Computed values

Formula & Symmetry & Case & Theory & Result \\
\hline
SrTiO3 & P4mm, #99 & (001)-plane biaxial strain: +1.6% & revPBE & lowest q = 0 optical phonon frequency ν_opt (minus sign if imaginary) -186.6 1/cm \\
GeSi3C4 & P3m1 & - & GGA-PBEsol & lowest q = 0 optical phonon frequency ν_opt (minus sign if imaginary) 146.2 1/cm; average electronic part of the relative permittivity 7.374 \\
WNi & P4/mmm, #123 & (001)-plane biaxial strain: -0.8% & r²SCAN & lowest q = 0 optical phonon frequency ν_opt (minus sign if imaginary) 173.8 1/cm \\
CdGa2O4 spinel & - & - & GGA-PBEsol & lowest q = 0 optical phonon frequency ν_opt (minus sign if imaginary) 129.6 1/cm \\